According to r²SCAN, NbTeSe (P3m1) has a formation energy from the elements of -0.72 eV atom⁻¹.

According to r²SCAN, intermetallic WRe₂Al (P6₃/mmc) has a formation energy from the elements of 0.13 eV atom⁻¹.